Co₃K₂O₆ [C2, no. 5] / HSE06 / calculated minimum direct band gap: 2.88 eV
AgBaCl₄Cs [P2₁/m, no. 11] / r²SCAN+rVV10 / calculated band-gap energy: 3.79 eV
F₆HgNiZn [P3̄1c, no. 163] / r²SCAN+U / volume: 13.0 Å³/atom
C16H14CuN8 [P21/c] / r²SCAN+rVV10 / calculated minimum direct band gap: 1.88 eV
CaO₅TiV [C2/c, no. 15] / r²SCAN+U (remark: elastically unstable) / density: 3.69 g/cm3
GaRh₂Sc [P4/mmm, no. 123] / r2SCAN / volume: 14.8 Å³/atom
Nb₄Si₅Ta₂ [Ibam, no. 72] / r2SCAN / average QTAIM atomic volume of Ta: 14.2 Å³ / average QTAIM atomic volume of Nb: 14.8 Å³ / average QTAIM atomic volume of Si: 16.9 Å³
Ge₂InSc₂ [P4/mbm, no. 127] / r2SCAN / formation energy: -0.65 eV atom⁻¹
Ca₃Cu₂In₇ [R3̄m, no. 166] / r2SCAN / unscreened Drude plasma frequency ħω_p: 5.26 eV / minimum Drude plasma frequency over polarization directions: 4.11 eV / lowest bulk plasmon energy: 11.36 eV / plasmonic quality factor −ε1/ε2 at 633 nm: 0.58 / αs (opaque sample): 30 % / light transmittance τv of a 10 nm layer: 23 %
Ag₃La₄Mg [Pmmm, no. 47] / r2SCAN / second-order elastic constant C11: 64.5 GPa / second-order elastic constant C12: 42.3 GPa / second-order elastic constant C13: 42.6 GPa / second-order elastic constant C22: 73.7 GPa / second-order elastic constant C23: 24.6 GPa / second-order elastic constant C33: 77.0 GPa
Al₇Mg₃Pd₄ [C2/m, no. 12] / r2SCAN / volume: 17.0 Å³/atom
HoO₈P₂Rb₃ [P3̄m1, no. 164] / r²SCAN shifted to the HSE06 gap / index of refraction at 589 nm for light polarized perpendicular to the c-axis: 1.64 / refractive index n in the crystallographic c direction at λ = 589 nm: 1.63
B₆Dy₂Re [Pbam, no. 55] / r2SCAN / formation energy: -0.70 eV atom⁻¹
CNb₂P [P6₃/mmc, no. 194] / r2SCAN (remark: metallic, and in good metals electrons carry most of the heat) / electronic heat conductivity λe at 300 K by the Wiedemann–Franz–Lorenz law: 40 W/m·K / Pugh's ratio B/G: 1.58 / longitudinal sound velocity: 7.86 km/s / shear-wave speed cs: 4.60 km/s / average speed of sound: 5.10 km/s / Debye temperature θD: 635 K / minimum lattice thermal conductivity: 1.7 W/m·K
MgV2O5 [Cmcm] / r²SCAN+U / second-order elastic constant C11: 197 GPa / second-order elastic constant C12: 78.3 GPa / second-order elastic constant C13: 110 GPa / second-order elastic constant C22: 162 GPa / second-order elastic constant C23: 53.6 GPa / second-order elastic constant C33: 175 GPa
GeHgLi₂O₄ [I4̄2m, no. 121] / r²SCAN+SOC / spin splitting of the valence band: 50 meV / CB spin splitting: 0.00 meV / linear spin-splitting coefficient of the conduction band: 0.07 eV Å